Computed values

We ran r²SCAN+rVV10 on K2Mg3GeAs4 (space group C222) and found that its Ge NQCC (absolute value) is 4.26 MHz, its maximum germanium nuclear quadrupole resonance (NQR) frequency is 0.711 MHz, its electric field gradient (EFG) Vzz at arsenic nuclei is 21.7 ×10²¹ V/m², its asymmetry parameter of the electric field gradient at As is 0.29, its As NQCC (absolute value) is 163 MHz and its maximum arsenic nuclear quadrupole resonance (NQR) frequency is 82.6 MHz.

When Rb2NaNbSe4 (space group Fddd) is calculated with r²SCAN+rVV10, the Na NQCC (absolute value) is 2.71 MHz, the maximum sodium nuclear quadrupole resonance (NQR) frequency is 1.36 MHz, the electric field gradient (EFG) Vzz at niobium nuclei is -2.06 ×10²¹ V/m², the asymmetry parameter of the electric field gradient at Nb is 0.39, the Nb NQCC (absolute value) is 15.9 MHz and the maximum niobium nuclear quadrupole resonance (NQR) frequency is 2.62 MHz.

We ran r2SCAN meta-GGA on Hf2TiNiPd3As4 (space group Pm) and found that its Ni NQCC (absolute value) is 7.60 MHz and its maximum nickel nuclear quadrupole resonance (NQR) frequency is 4.02 MHz.

When Sr2Ag3InSb4 (space group P-4m2) is calculated with r²SCAN+rVV10, the In NQCC (absolute value) is 135 MHz and the maximum indium nuclear quadrupole resonance (NQR) frequency is 22.5 MHz.

When BaPdZnSi2 (space group I-4m2) is calculated with r2SCAN meta-GGA, the Pd NQCC (absolute value) is 6.29 MHz, the maximum palladium nuclear quadrupole resonance (NQR) frequency is 1.89 MHz, the electric field gradient (EFG) Vzz at zinc nuclei is -1.07 ×10²¹ V/m², the asymmetry parameter of the electric field gradient at Zn is 0.00, the Zn NQCC (absolute value) is 3.14 MHz and the maximum zinc nuclear quadrupole resonance (NQR) frequency is 0.943 MHz.

When Ba2InO4 (space group I4/mmm) is calculated with r2SCAN meta-GGA, the In NQCC (absolute value) is 12.8 MHz and the maximum indium nuclear quadrupole resonance (NQR) frequency is 2.14 MHz.

We ran r2SCAN meta-GGA on TiCrPt6 (space group P4/mmm) and found that its Cr NQCC (absolute value) is 6.68 MHz and its maximum chromium nuclear quadrupole resonance (NQR) frequency is 3.34 MHz.

When Na2NiPuO6 (space group P21/c) is calculated with r²SCAN+U, the Ni NQCC (absolute value) is 7.30 MHz and the maximum nickel nuclear quadrupole resonance (NQR) frequency is 3.76 MHz.

When BaSrAgGe3 (space group Fmmm) is calculated with r2SCAN meta-GGA, the Sr NQCC (absolute value) is 1.82 MHz, the maximum strontium nuclear quadrupole resonance (NQR) frequency is 0.298 MHz, the electric field gradient (EFG) Vzz at silver nuclei is 13.1 ×10²¹ V/m² and the asymmetry parameter of the electric field gradient at Ag is 0.14.

When CsNiNpSe3 (space group P21/m) is calculated with r²SCAN+rVV10, the Ni NQCC (absolute value) is 15.7 MHz and the maximum nickel nuclear quadrupole resonance (NQR) frequency is 9.00 MHz.

When C9H4Cl3IO (space group P-1) is calculated with r²SCAN+rVV10, the I NQCC (absolute value) is 2200 MHz and the maximum iodine nuclear quadrupole resonance (NQR) frequency is 660 MHz.

When SrAu2O4 (space group I41/a) is calculated with r2SCAN meta-GGA, the O NQCC (absolute value) is 8.97 MHz and the maximum oxygen nuclear quadrupole resonance (NQR) frequency is 2.50 MHz.

We ran r2SCAN meta-GGA on MnPd5In2 (space group Fmmm) and found that its In NQCC (absolute value) is 69.7 MHz and its maximum indium nuclear quadrupole resonance (NQR) frequency is 11.6 MHz.

We ran r²SCAN+rVV10 on ordered Rb0.5K0.25Na0.25Br (space group P2/m) and found that its Na NQCC (absolute value) is 0.437 MHz and its maximum sodium nuclear quadrupole resonance (NQR) frequency is 0.219 MHz.

We ran r²SCAN+U on bandylite (Cu[B(OH)4]Cl) and found that its Cl NQCC (absolute value) is 2.88 MHz and its maximum chlorine nuclear quadrupole resonance (NQR) frequency is 1.44 MHz.

When SrAu2ZnGa2 (space group P-3m1) is calculated with r2SCAN meta-GGA, the Zn NQCC (absolute value) is 6.85 MHz, the maximum zinc nuclear quadrupole resonance (NQR) frequency is 2.05 MHz, the electric field gradient (EFG) Vzz at gallium nuclei is 6.16 ×10²¹ V/m², the asymmetry parameter of the electric field gradient at Ga is 0.00, the Ga NQCC (absolute value) is 25.5 MHz and the maximum gallium nuclear quadrupole resonance (NQR) frequency is 12.7 MHz.